Calculated properties

triclinic Ag₂C₃Se₃ (P1̄), (110) surface | the study of adsorption in HSE06 (starting from r2SCAN's structures) (remark: at this coverage) | hybrid-DFT (HSE06) adsorption energy for *H: -0.11 eV
monoclinic Ni₃Y₄Zn (Pm), (100) surface, spin polarisation off | r²SCAN | E_surf: 1.17 J/m²